{"compound": "K2MoO3F2", "space_group": "Pna21", "method": "r2SCAN", "remark": "without LO-TO splitting", "highest zone-center phonon [cm-1]": 937}
{"compound": "KTlCl₂", "space_group": "#139", "method": "r²SCAN+rVV10", "remark": "without LO-TO splitting", "highest zone-center phonon [cm-1]": 175}